DFT results

one added water molecule (whole or as two hydroxyls) in amorphous In-Ga-Zn oxide (In:Ga:Zn = 1:1:2), at a site beside a void where it rests at charge 0 as two hydroxyls, with O bonded to Zn at 1.92 Å, Zn at 2.08 Å, In at 2.35 Å, and O bonded to Ga at 1.83 Å, Zn at 1.97 Å by DFT-r2SCAN (remark: a learned potential made the glass; not checked against measurements, and a related check on crystals missed; one site in one model) → energy of two hydroxyls relative to the intact molecule -0.91 eV
W(NtBu)2(NMe2)2 adsorbed on fluorinated monoclinic HfO2(-111), with 18.3 F per nm², coverage 0.57 per nm², intact by RPBE-D3//r2SCAN+rVV10 (remark: not checked against measurements; the surface is metastable, as it has a lower form; a bond of the surface opens) → ΔE_ads (negative means binding) -1.80 eV